Calculated properties

[GGA-PBEsol] α-cristobalite SiO2(101) surface with 4.9 single silanol groups per nm², band of the bend of OH bonded to Ge (the higher in wavenumber of 2 such; one mode per cell) at the reacting site after the step Ge-O-H* + HfCl4 → Ge-O-HfCl3* + HCl (earlier: GeCl4 binds at O-H and loses Cl as HCl, then H2O replaces the grafted group's Cl with OH, releasing HCl (three times)), 1.6 nm² per periodic cell (remark: not checked against measurements; the product may have lower forms): per-cell infrared absorption intensity for light polarized normal to the surface = 6.6 km/mol